Calculated properties

compound; case; method; remark; result
clean (001) surface of C54-TiSi2; "reaction Ru(tmm)(CO)3 → Ru(tmm)(CO)2* + CO* (Ru(tmm)(CO)3 = tricarbonyl(trimethylenemethane)ruthenium) at a full inhibitor layer of trimethoxy(propyl)silane (bound by Si(nPr)(OMe)3 → SiC5H13O2* + CH3O*; 1.3 per nm²), 1.57 nm² cell, gas at 10 Pa"; transition-state theory on r²SCAN+rVV10; "not checked against measurements; from a constrained structure, not a true saddle; the inhibitors move aside, over an unknown barrier; the product can fall back, so it assumes a further step that takes 1 s; the slab has a lower form; the top may be a constrained point on the way into the layer; with estimated vibrations"; "log10 of the net rate per site in s⁻¹ at 150 °C, for this reaction in the absence of competing ones 0.6; log10 of the net rate per site in s⁻¹ at 250 °C, for this reaction in the absence of competing ones -2.4; log10 of the net rate per site in s⁻¹ at 350 °C, for this reaction in the absence of competing ones -4.5"
gaseous Mo(PhEt)(CO); name: carbonyl(ethylbenzene)molybdenum; ωB97M-V//ωB97X-D3(BJ); -; "contribution of molybdenum 4d atomic orbitals to the molecular orbital that loses an electron on vertical ionization 80 %; contribution of carbon 2p atomic orbitals to the molecular orbital that loses an electron on vertical ionization 12 %; RMS radius of the orbital vacated by vertical ionization 1.6 Å"
reaction AlH(N(CH3)2)2* → AlH(N(CH3)2)* + N(CH3)2* on Al-terminated Al3Ta(110); -; rev-vdW-DF2; this method puts whole depositions too far uphill; ΔE_rxn (species adsorbed separately) 0.51 eV
pristine ruthenium (0001) substrate; "N atom (in C8H24N4Ta; bonded to 2 C and Ta; N-C 1.44 to 1.46 Å, N-Ta 2.05 Å) of reacted Ta(NMe2)5 (split into C8H24N4Ta (on Ru) and C2H6N (on Ru)), coverage 0.99 per nm²"; RPBE ΔSCF on r²SCAN+rVV10 geometries; "not checked against measurements; other products may be lower"; N 1s binding energy plus the adsorbate-free surface's work function, minus the mean 1s binding energy of the inequivalent N atoms bonded to 2 C and Ta in gas-phase Ta(NMe2)5 0.07 eV